DFT results

According to HISS+SOC, AlHf2 (I4/mmm, no. 139) has a cell volume per atom of 20.1 Å^3/atom.
According to SevenNet-l3i5 (machine-learned potential), Al2CuNi (P3m1, no. 156) has a c44 of 46.13 GPa, a Hill-averaged Poisson ratio of 0.364, an aggregate compressional wave velocity V_P of 5.592 km/s, an isotropic aggregate V_S of 2.584 km/s and a Debye temperature derived from elastic moduli of 364.1 K.
According to PBE0-1/3, WMoHfO8 (P3m1, no. 156) (remark: doubtful: it includes the strain energy of another functional's geometry) has a mixing energy relative to HfW2O8 and HfMo2O8 in the P-3m1 structure of 0.240 meV/atom.
At the MACE-MPA-0 (machine-learned potential) level, Cd5Be3Se4Te4 (R3m) shows an enthalpy of formation of -0.42 eV/atom.